Calculations on BiGa₂O₈Sb in Cmmm with r²SCAN yield a theoretical minimum vertical band gap of 0.581 eV. Calculations on ordered Sc₀.₂₅In₀.₂₅Al₀.₅N in C2/m (under 6 GPa) with HSE03 yield a theoretical minimum vertical band gap of 3.047 eV.